{"formula": "hexagonal AlZn3Hf2", "sg": "P63/mmc", "xc": "r²SCAN", "mean Bader basin volume (Hf) [Å³]": 16.9, "mean Bader basin volume (Zn) [Å³]": 17.0, "mean Bader basin volume (Al) [Å³]": 13.0}
{"formula": "orthorhombic FeZrSi2", "sg": "Cmce", "xc": "r²SCAN", "log moment slope with log volume": 3.87, "hydrostatic bulk modulus [GPa]": 137}
{"formula": "monoclinic Cu2AgRb3Cl8", "sg": "C2/m", "xc": "r2SCAN+U+rVV10", "volume [Å³ per atom]": 27.5}
{"formula": "orthorhombic PdNiNa2F8", "sg": "Cmmm", "xc": "r2SCAN+U shifted to the HSE06 gap", "refractive index at 589 nm (along a)": 1.67, "refractive index at 589 nm (along b)": 1.63, "refractive index at 589 nm (along c)": 1.75}
{"formula": "pyrite-type NiSe2", "sg": "Pa-3", "xc": "r²SCAN", "bulk over shear modulus": 1.39, "longitudinal sound speed [km/s]": 4.79, "transverse sound speed [km/s]": 2.90, "mean sound speed [km/s]": 3.21, "Debye temperature [K]": 362, "minimum lattice thermal conductivity [W/(m K)]": 0.85, "observed": "Debye temperature = 297 K (calorimetric, near 0 K, from T^3 law)"}
{"formula": "Bi12AlO20", "sg": "I23", "xc": "r²SCAN", "colour CIELAB (L*)": 49, "colour CIELAB (a*)": -1, "colour CIELAB (b*)": -5, "colour CIELAB (C*)": 5}
{"formula": "monoclinic Rb3As2", "sg": "C2/c", "xc": "HSE06", "theoretical least direct gap [eV]": 0.16}
{"formula": "tetragonal CoMoTi6", "sg": "I4/mmm", "xc": "r²SCAN", "remark": "metallic, and in good metals electrons carry most of the heat", "bulk over shear modulus": 2.61, "longitudinal sound speed [km/s]": 5.67, "transverse sound speed [km/s]": 2.85, "mean sound speed [km/s]": 3.20, "Debye temperature [K]": 378, "minimum lattice thermal conductivity [W/(m K)]": 1.0}